{"compound": "NaNCO", "space_group": "R3m", "method": "r2SCAN", "electron band mass [m_0]": 0.63}
{"compound": "GaB2N2P", "space_group": "I-4m2, tetragonal", "system": "+1.2% biaxial strain in the (001) plane", "method": "r2SCAN", "remark": "doubtful", "electron band mass [m_0]": 0.48}